Computed values

* thermal atomic layer deposition of nickel on Ni(111) from bis(cyclopentadienyl)nickel and then H₂, doses: 10 Pa for 2 s then 100 Pa for 10 s, with 5 s purges: a mean-field microkinetic model on r²SCAN+rVV10//rev-vdW-DF2 (worse than guessing on published processes) (remark: this model missed its lab check; the model has no sink for the precursor's carbon, so any that stays limits growth; self-limited growth, with solid C favoured) net Ni GPC at 200 °C 0.43 atoms/nm²